Simulation summary

Crystal & Symmetry & Functional & Energy of mixing from RuPdP and RuNiP in the F-43m structure [meV/atom] \\
\hline
ruthenium nickel palladium phosphide Ru$_{2}$NiPdP$_{2}$ & P$\bar{4}$m2 & BEEF-vdW & 16.97 \\